DFT results

According to HSE06 ΔSCF on r²SCAN+rVV10 geometries, a surface Zr atom (bonded to 6 O, and to N of the adsorbate; 0.9 Å below the adsorbate-free surface's top heavy atom; one of 2 alike) beside intact adsorbed SiH(NMe2)3 on clean monoclinic ZrO₂(-111) surface (0.75 nm⁻² coverage) (remark: its lab check passed, but had no case like this; its calibration, in a metal, may not carry over; less sure, as electrons probably drifted into a level that the hole pulls down; less sure for a transition metal in a compound) has a Zr 3d5/2 binding energy (referenced to the vacuum level of the adsorbate-free surface, calibrated to one measured line) of 186.53 eV.